Compound  Space group  Case  Theory  Result
rhombohedral Bi₄SSeTe₄  No. 160  ε_[112̄0] = +1%, uniaxial  LDA  computed Eg (direct) 0.168 eV
monoclinic Ba₃Sr₂CaPd₃Ag₃  No. 5  biaxially strained by +1% in the (100) plane  PBEsol  cell volume per atom 29.4 Å³/atom